Computed values

Formula  Symmetry  System  Functional  Remark  Result  experimental value
lithium niobate-type TiFeO3  -  -  MS1  -  N(E) within ~0.2 eV of E_F 0.497 states/eV per atom; maximum spin magnetic moment on a single atom 3.600 μB  TiFeO3 (ilmenite, R-3): ordered moment 4 μB (for Fe)
tetragonal Ti3TaIn2  P4/mmm  at 2.5 GPa  DFT-PBEsol  -  N(E) within ~0.2 eV of E_F 0.697 states/eV per atom  -
trigonal ordered AgGaS1.5Te0.5  P3m1  at 1 GPa  MGGAC  -  N(E) within ~0.2 eV of E_F 0.288 states/eV per atom  -
tetragonal BaCoNiP2  I-4m2  -  DFT-HSE06  -  N(E) within ~0.2 eV of E_F 0.356 states/eV per atom; spin polarization around the Fermi energy 30.77 %; shear modulus (VRH average) 51.71 GPa; E_VRH 127.5 GPa; elastic tensor component C11 178.7 GPa; elastic tensor component C12 11.72 GPa  -
tetragonal CoNi5  P4/mmm  -1.6% uniaxial strain along [110]  HSE03  -  N(E) within ~0.2 eV of E_F 0.445 states/eV per atom; spin polarization around the Fermi energy -56.83 %; maximum spin magnetic moment on a single atom 2.205 μB  -
hexagonal SrPt6B2  P6/mmm  -  DFT-r2SCAN  -  N(E) within ~0.2 eV of E_F 0.257 states/eV per atom  -
rhombohedral BaAgCuSi  R3m  -  r²SCAN+SOC  -  N(E) within ~0.2 eV of E_F 0.378 states/eV per atom; average band velocity magnitude at E_F 6.298 10⁵ m/s  -
luzonite Cu3AsS4  -  -  DFT-r2SCAN  -  N(E) within ~0.2 eV of E_F 0.075 states/eV per atom  -
tetragonal Si2C  I-4m2  -  WC  -  N(E) within ~0.2 eV of E_F 0.174 states/eV per atom  -
hexagonal Ni2Te  P63/mmc  -  DFT-r2SCAN  -  N(E) within ~0.2 eV of E_F 0.753 states/eV per atom  -
tetragonal SrHg3Ga  I4mm  on the lattice of SrZn3Ga  HSE12  -  N(E) within ~0.2 eV of E_F 0.299 states/eV per atom  -
tetragonal Mn3Ge  I4/mmm  -  DFT-r2SCAN  not the ground state; doubtful: it relaxed to a cell whose proportions differ from the given one's by over 8%  N(E) within ~0.2 eV of E_F 0.666 states/eV per atom; average band velocity magnitude at E_F 3.751 10⁵ m/s; spin polarization around the Fermi energy -36.70 %; maximum spin magnetic moment on a single atom 3.551 μB  ordered moment 3.4 μB (D0_22, for Mn, 298 K, composition Mn3.4Ge, site I)
monoclinic Ta2CrMn2Fe  C2/m  -  r²SCAN+rVV10  doubtful  N(E) within ~0.2 eV of E_F 0.754 states/eV per atom; spin polarization around the Fermi energy 7.42 %; maximum spin magnetic moment on a single atom 2.299 μB  -
tetragonal La3Sn  I4/mmm  -  AM05  -  N(E) within ~0.2 eV of E_F 1.267 states/eV per atom; average band velocity magnitude at E_F 3.713 10⁵ m/s  -
tetragonal Mg2ScAl  P4/mmm  -  DFT-HSE06  -  N(E) within ~0.2 eV of E_F 0.423 states/eV per atom; average band velocity magnitude at E_F 6.606 10⁵ m/s; elastic tensor component C11 70.87 GPa; elastic tensor component C12 76.38 GPa; elastic tensor component C13 31.45 GPa; elastic tensor component C33 104.8 GPa  -
cubic ScPdSn  F-43m  on the lattice of ScNiSn  DFT-r2SCAN  -  N(E) within ~0.2 eV of E_F 0.817 states/eV per atom; average band velocity magnitude at E_F 3.812 10⁵ m/s; ħω_p (directional average) 4.586 eV; ρ × λ (directional average) 10.82 10⁻¹⁶ Ω m²  -
monoclinic TiCr5  C2/m  -1.6% biaxial strain in the (010) plane  WC  -  N(E) within ~0.2 eV of E_F 0.642 states/eV per atom; energy relative to the unstrained structure 6.636 meV/atom; direction-averaged in-plane stress σ_ip (positive for tension) -5.730 GPa  -
cubic ordered Hf0.25Ti0.75P  Pm-3m  -  DFT-r2SCAN  -  N(E) within ~0.2 eV of E_F 0.598 states/eV per atom  -
tetragonal Ba2FeO2F2  I4/mmm  on the lattice of Sr2FeO2F2  r²SCAN-L  -  N(E) within ~0.2 eV of E_F 0.271 states/eV per atom; spin polarization around the Fermi energy -75.54 %; maximum spin magnetic moment on a single atom 3.210 μB  -
Cr3Si-type Nb3Si  -  -  TPSS  -  N(E) within ~0.2 eV of E_F 1.372 states/eV per atom  -
monoclinic Sr2ZnSi3  Cm  -  DFT-HSE06  -  N(E) within ~0.2 eV of E_F 0.167 states/eV per atom  -
trigonal TiPtS2Se2  P-3m1  -  HSE06+D3(BJ)  -  N(E) within ~0.2 eV of E_F 0.119 states/eV per atom; shear modulus (VRH average) 33.60 GPa; E_VRH 82.78 GPa; elastic tensor component C11 156.1 GPa; elastic tensor component C12 44.66 GPa; elastic tensor component C13 24.82 GPa  -
hexagonal Zr2ZnN  P63/mmc  -  DFT-PBEsol  -  N(E) within ~0.2 eV of E_F 0.474 states/eV per atom  -
trigonal ordered SnS0.5Se0.5Te  P3m1  -  LDA (VWN)  -  N(E) within ~0.2 eV of E_F 0.327 states/eV per atom  -